Calculated properties

compound & symmetry & system & functional & remark & result \\
\hline
TaC (tantalum monocarbide) & Fm$\bar{3}$m & interstitial Li diffusion & PBEsol on r2SCAN geometries & not checked against measurements & E$_m$ (3D) 1.94 eV; dissolution energy of Li at the rate-limiting saddle point (reference: bulk lithium) 6.38 eV \\
anatase TiO2 & I41/amd & Fe on Ti's site, charge +1, spin 3/2, about D2d symmetry, nucleus: O with 3 Ti at 1.88 to 1.99 Å, 4.21 Å from the atom with the most spin, mean of 4 alike & r2SCAN on HSE06 geometries & a lower, rearranged state exists & oxygen-17 quadrupole coupling constant (QCC) -1.36 MHz; Voronoi spin population of the atom -0.005 electrons \\
Si$_2$N$_2$O (disilicon dinitride oxide) & Cmc2$_1$ & H interstitial (H$_\text{i}$), most stable geometry for each charge state & r2SCAN & not checked against measurements & V$_{rel}$ (q = +1, E$_F$ = VBM) -4.0 Å^3; relaxation volume for q = +1, E$_F$ at the CBM 6.6 Å^3; gradient of formation energy against tensile biaxial strain, (001) plane, charge +1, p-type limit (E$_F$ at VBM) 69 meV/%; strain derivative of the defect formation energy under uniaxial tension along [100], charge state +1, Fermi level at the VBM 32 meV/% \\
vacancy-compensated Sc-doped Pca2₁ Hf$_{0.5}$Zr$_{0.5}$O$_2$, Sc on 6.25% of cation sites and vacancies on 1.56% of O sites & - & Hf$_{15}$Zr$_{15}$Sc$_2$O$_{63}$ SQS (one configuration), (111) film, in-plane strain +1% biaxial, single domain, long axis labelled 1, polarization axis labelled 3 with its sense taken from the fluorite parent & r2SCAN & not checked against measurements & piezoelectric modulus e$_{33}$ -1.08 C/m²; piezoelectric modulus e$_{31}$ -1.99 C/m²; piezoelectric modulus e$_{32}$ -1.58 C/m²; piezoelectric modulus e$_{15}$ -0.31 C/m²; piezoelectric modulus e$_{24}$ 0.67 C/m² \\
ordinary Ga–O bond in the vicinity of the interface of amorphous HfO$_2$ on amorphous InGaZnO$_4$ & - & 1.4 Å into the amorphous InGaZnO4 from interface 1, total charge 0, reaction: among the atoms of Ga-O + H2, a step that breaks Ga-H, Ga-H and O-H and forms Ga-H, Ga-H and O-H & r2SCAN & one path at one site in one model; not checked against measurements & energy difference between final and initial states, E$_f$ − E$_i$ -0.41 eV \\
the gas-phase dissociative ionization e⁻ + AlMe(NEt2) → Al(NEt2) + CH3⁺ + 2 e⁻ & - & - & B2GP-PLYP-D3(BJ)//ωB97X-D3(BJ) & not checked against measurements & 0 K thermochemical threshold energy 11.43 eV \\
CaPtIn$_2$ & Cmcm & r2SCAN-relaxed structure, a < c < b & r2SCAN + SOC & - & (ρ₀λ)_a, constant mean free path 15.2 ×10⁻¹⁶ Ω m²; (ρ₀λ)_b, constant mean free path 24.1 ×10⁻¹⁶ Ω m²; resistivity–mean free path product for transport along c, constant-λ approximation 14.0 ×10⁻¹⁶ Ω m²; resistivity scaling figure of merit ρλ (constant-λ approximation, from orientation-averaged σ) 16.8 ×10⁻¹⁶ Ω m² \\
bare TiN(100) & - & surface Ti atom (bonded to 5 N, and to N of the adsorbate; 0.1 Å below the adsorbate-free surface's top heavy atom) beside intact adsorbed Hf(NMe2)4, coverage 0.86 per nm² & PBEsol ΔSCF on r2SCAN+rVV10 geometries & its lab check passed, but had no case like this; its calibration, in a metal, may not carry over & E$_B$(Ti 2p3/2) (E$_F$ = 0, calibrated to one experimental line) 454.65 eV \\
the reaction Ir(acac)(CO)* → Ir(CO)* + acac* on Si-terminated IrSi(011) (axes b < a < c) & - & acac: acetylacetonate & harmonic transition-state theory on RPBE//rev-vdW-DF2 & the barrier may be far too high, as the path may not begin at the reactant's lowest pose & base-10 logarithm of the forward reaction rate constant in s⁻¹ at 200 °C 2.5; base-10 logarithm of the forward reaction rate constant in s⁻¹ at 300 °C 4.6; base-10 logarithm of the forward reaction rate constant in s⁻¹ at 400 °C 6.1; log10 of the reverse rate constant in s⁻¹ at 300 °C, per site at unit coverages 6.3 \\
clean Ru(0001) & - & inhibitor layer of butylsilane (bound by SiH3(nBu) → SiC4H10* + H2), surface cell area 1.57 nm² & optB88-vdW//r2SCAN+rVV10 & r2SCAN+rVV10 missed its lab check on layers' densities and losses; some protons have moved & mean reaction energy of the molecules added between 0 and 0.6 per nm² -2.39 eV; mean reaction energy of the molecules added between 0.6 and 1.3 per nm² -2.43 eV; mean reaction energy of the molecules added between 1.3 and 1.9 per nm² -2.49 eV; mean reaction energy of the molecules added between 1.9 and 2.5 per nm² -2.48 eV; mean reaction energy of the molecules added between 2.5 and 4.4 per nm² -2.08 eV; mean reaction energy of the molecules added between 4.4 and 5.1 per nm² -2.12 eV \\
m-HfO$_2$($\bar{1}$11) fluorinated to 18.3 F atoms/nm² & - & one impact of a neutral 25 eV H atom, incident along the normal, aimed at a point 0.1 Å from the highest Hf atom, on a line that passes 0.54 Å from F 1.8 Å above the top and 0.10 Å from Hf at the top, slab at 0 K & r2SCAN molecular dynamics & one trajectory, not a mean & peak recoil kinetic energy of any single F atom in the slab 0.73 eV \\
electron attachment to an isolated HfCl(OH) molecule with dissociation into neutral HfCl and the OH⁻ anion & - & - & B2GP-PLYP-D3(BJ)//ωB97X-D3(BJ) & not checked against measurements; the spin-orbit correction may lower a closed shell slightly too much; spin-contaminated & 0 K thermochemical threshold energy 4.10 eV \\
amorphous In-Zn oxide (In:Zn = 1:3) & - & O atom (neighbours Zn at 1.93 Å (which has 4 O), Zn at 1.98 Å (4 O), Zn at 2.00 Å (5 O), Zn at 2.18 Å (5 O)), defect-free, quenched sample 2, 1 eV broadening, energy scale calibrated to ZnO's measured peak & LAK with a full core hole on r2SCAN geometries & not checked against measurements; a learned potential made the glass & X-ray absorption cross-section σ at O K-edge peak 1 of 2 0.88 Mb; oxygen K-edge photoabsorption cross section at peak 2 of 2 0.93 Mb \\
4H-silicon carbide & - & Cu on the Si site (CuSi), 4H polytype, charge +1, spin 1, on the hexagonal site of Si, about C1 symmetry, nucleus: Cu with 4 C at 2.00 to 2.02 Å, part of the defect, 2.01 Å from the atom with the most spin & HSE06 & - & Voronoi spin population of the atom 0.410 electrons; net s-electron spin within the atom's projector augmented-wave sphere -0.008 electrons; p-projected spin magnetization within the atom's PAW sphere 0.075 electrons; integrated d spin density inside the atomic PAW sphere 0.260 electrons \\
zinc-blende indium(III) phosphide & F$\bar{4}$3m & In vacancy (VIn), most stable geometry for each charge state & HSE06 & - & (2-/3-) defect level above the top of the valence band 0.93 eV; pressure coefficient of the (-2/-3) charge transition level with respect to the valence band edge -24 meV/GPa; linear pressure coefficient of E$_{CBM}$ − ε(-2/-3) 113 meV/GPa \\
amorphous Si$_3$N$_4$ with 4.3×10¹⁴ cm⁻² NH$_2$ and 4.3×10¹⁴ cm⁻² NH & - & reaction N-H* + Ru(EtCp)2 → N-Ru(EtCp)* + EtCpH (Ru(EtCp)2 = bis(ethylcyclopentadienyl)ruthenium) at a full inhibitor layer of butanal (bound by butanal → C4H8O*; 0.9 per nm²), 1.16 nm² surface unit cell, gas-phase pressure of 10 Pa & transition-state theory on HSE06-D3(BJ)//r2SCAN+rVV10 & not checked against measurements; its edge-sharing tetrahedra may be unusually reactive; one patch of a glass that a learned potential made; the slab has a lower form; with estimated vibrations & E$_a$(from adsorbed state, 250 °C) in the Arrhenius rate law 2.62 eV; log k (base 10, k in s⁻¹) for the surface reaction from the adsorbed state at 250 °C -12.3; log10 of the rate constant of the reverse reaction in s⁻¹ at 250 °C 6.4; E$_a$,des of the gaseous product at 250 °C (Arrhenius) 0.89 eV; log10 of the desorption rate constant of the gaseous product in s⁻¹ at 250 °C 9.8; log10 of the reactive uptake coefficient at 250 °C -20.2 \\